Within transition-state theory on HSE06-D3(BJ)//r2SCAN+rVV10 (no better than guessing on published processes), the initial uptake of bis(acetylacetonato)dicarbonylruthenium with no inhibitor on Si(100)-(2×1), with one H on each dimer atom versus amorphous SiO2 with 4.1 OH per nm² (precursor at 10 Pa) (remark: r2SCAN+rVV10 missed its lab check on sticking probabilities; first steps on ideal surfaces, not a film's selectivity; one patch of a glass that a learned potential made; the limits are for a further step that takes 1 s or no time; the slab has a lower form; this approach missed its lab check on selectivity; uptake on H-terminated Si may be too low; uptake on SiO2 is rough) is found to have a lower bound on log10 of the ratio of the uptake rate on H-terminated Si to that on SiO2 at 150 °C of -13.1 and an upper bound of log₁₀ of the uptake rate on hydrogen-terminated silicon relative to SiO2 at 150 °C of -6.2.